First-principles data

## AgScCl4 (C2/m)
r2SCAN+rVV10 shifted to the HSE06 gap results
RI at 589 nm (almost normal to the bc plane): 1.86
refractive index nb at 589 nm: 1.95
refractive index (589 nm, 8° from c): 2.04

## C18H16BrFO2 (P1)
r2SCAN+rVV10 shifted to the HSE06 gap results
principal refractive index at 589 nm (10° from b): 1.67
refractive index (589 nm, 41° from c): 1.79
refractive index at 589 nm in a direction 47° from the a axis: 1.82

## Pm2UO6 (Immm)
r2SCAN shifted to the HSE06 gap results
refractive index along the a axis at 589 nm: 2.38
refractive index nb at 589 nm: 2.35
refractive index n in the crystallographic c direction at λ = 589 nm: 2.39

## palmierite-type Ba3Nb2O8
r2SCAN shifted to the HSE06 gap results
refractive index for 589 nm light polarised normal to the c axis: 1.94
refractive index n in the crystallographic c direction at λ = 589 nm: 1.97

## O3-type sodium ferrite
r2SCAN+U shifted to the HSE06 gap results
refractive index for 589 nm light polarised normal to the c axis: 2.14
refractive index n in the crystallographic c direction at λ = 589 nm: 1.91

## RbCrSnCl6 (P312)
r2SCAN+U+rVV10 shifted to the HSE06 gap results
refractive index for 589 nm light polarised normal to the c axis: 1.93
refractive index n in the crystallographic c direction at λ = 589 nm: 1.84

## orthorhombic silicon(IV) selenide (Ibam)
r2SCAN+rVV10 shifted to the HSE06 gap results
refractive index along the a axis at 589 nm: 2.29
refractive index nb at 589 nm: 2.29
refractive index n in the crystallographic c direction at λ = 589 nm: 2.57

## C8H6FNO (P21)
r2SCAN+rVV10 shifted to the HSE06 gap results
refractive index at 589 nm in a direction 42° from the a axis: 1.56
refractive index nb at 589 nm: 1.90
refractive index (589 nm, 37° from c): 1.92

## SrAlSiH (P3m1)
r2SCAN shifted to the HSE06 gap results
refractive index for 589 nm light polarised normal to the c axis: 4.31
refractive index n in the crystallographic c direction at λ = 589 nm: 3.82

## ZnNiOS (P6_3mc)
r2SCAN shifted to the HSE06 gap results
refractive index for 589 nm light polarised normal to the c axis: 2.82
refractive index n in the crystallographic c direction at λ = 589 nm: 2.69

## CuPdO3 (P-1)
r2SCAN shifted to the HSE06 gap results
refractive index at 589 nm in a direction 34° from the a axis: 3.59
principal refractive index at 589 nm (8° from b): 3.64
refractive index (589 nm, 32° from c): 3.65

## SnTc(PO4)2 (C2/m)
r2SCAN shifted to the HSE06 gap results
refractive index at 589 nm in a direction 23° from the a axis: 1.99
principal refractive index at 589 nm (23° from b): 2.00
refractive index n in the crystallographic c direction at λ = 589 nm: 2.14